Calculated properties

At the r²SCAN on HSE06 geometries level, the Sb_Si-V_Si associate in silicon (charge 0, spin 1/2, about Cs symmetry, nucleus: Si with 3 Si at 2.34 to 2.35 Å and 1 Sb at 2.59 Å, 6.02 Å from the atom with the most spin) (remark: the ground state is unsure) shows an integrated spin magnetization in the atom's Voronoi volume of 0.041 electrons.

According to rev-vdW-DF2, loss of one H atom from adsorbed CH3N to the surface, forming CH2N* and H*, on Si-terminated MoSi2(112) in the tetragonal phase (remark: this method missed its lab check; the surface itself rearranges; the barrier may be too low, as DFT didn't follow the whole path) has an activation energy from the adsorbed reactant of 1.43 eV.